MnFe6Ge6 in P6/mmm, uniaxially strained by -1% along [11-20]
functional: PBEsol+DMFT
maximum dynamically screened moment of a d shell in the paramagnetic state: 3.636 μ_B
max. instantaneous d moment: 3.762 μ_B

Fe6C3N2 in R-3m, at the lattice parameters of Al6C3N2
functional: PBEsol+DMFT
maximum dynamically screened moment of a d shell in the paramagnetic state: 2.215 μ_B
max. instantaneous d moment: 2.738 μ_B

MgLa2CoAu in P4/mmm
functional: PBEsol+DMFT
maximum dynamically screened moment of a d shell in the paramagnetic state: 0.000 μ_B
max. instantaneous d moment: 1.321 μ_B
quasiparticle mass enhancement: 1.048

Ni2Te3 in R-3
functional: PBEsol+DMFT
maximum dynamically screened moment of a d shell in the paramagnetic state: 0.092 μ_B
max. instantaneous d moment: 1.005 μ_B
quasiparticle mass enhancement: 1.215